Calculated properties

Q: What does PBEsol+D3(BJ) give for a sheet of SnGeBi4Te8 (Cm) (1 layer) (remark: doubtful)?
A: The electron affinity is 4.8 eV.

Q: What does PBE give for the (100) surface of Pt2GeSi (Pmn21) (5.5 Å film)?
A: The surface energy is 1.2 J/m2.